DFT-HSE06 run on ZnO, silver substitutional on zinc paired with lithium at an interstitial site (Ag_Zn–Li_i), charge +1, spin 1/2, about Cs symmetry, nucleus: Zn with 4 O at 1.94 to 2.03 Å, 2.79 Å from the atom with the most spin (remark: the isotropic part lacks core polarization) finished: isotropic hyperfine coupling constant of ⁶⁷Zn = -10.5 MHz, ⁶⁷Zn dipolar hyperfine coupling T (A∥ = a_iso + 2T) = -1.22 MHz
DFT-HSE06 run on InGaZnO4 (P2/m), Re on Ga's site, Ga and Zn ordered in rows, charge +2, spin 1, about Cs symmetry, nucleus: Zn with 4 O at 1.93 to 2.07 Å, 3.29 Å from the atom with the most spin, mean of 2 alike (remark: the isotropic part lacks core polarization) finished: isotropic hyperfine coupling constant of ⁶⁷Zn = 5.24 MHz, ⁶⁷Zn dipolar hyperfine coupling T (A∥ = a_iso + 2T) = 0.25 MHz
DD-PBE0 on HSE06 geometries run on bixbyite In2O3 (Ia-3), N on O's site next to Zn on In's site, charge +2, spin 1, on the In site with 6 O at a mean 2.19 Å, about C1 symmetry, nucleus: Zn with 4 O at 1.98 to 2.10 Å and 1 N at 2.21 Å, part of the defect, 2.21 Å from the atom with the most spin (remark: the isotropic part lacks core polarization) finished: isotropic hyperfine coupling constant of ⁶⁷Zn = -1.21 MHz, ⁶⁷Zn dipolar hyperfine coupling T (A∥ = a_iso + 2T) = 1.90 MHz